{"compound": "[Y(C2H5O7P2)(H2O)6] in water", "system": "square antiprismatic, singlet, ligand bound by 2 phosphoryl O, protonated at alcohol O and phosphoryl O; ligand, in any protonation state: 1-hydroxyethane-1,1-diphosphonate", "method": "ωB97M-V/SMD//B3LYP-D4 with no outer waters", "IAO-derived charge on the yttrium atom [e]": 1.39, "IAO charge on the 1-hydroxyethane-1,1-diphosphonate ligand [e]": -2.20, "IAO charge per coordinated H2O (avg.) [e]": 0.13, "charge of the most positive hydrogen atom in the intrinsic atomic orbital basis [e]": 0.431}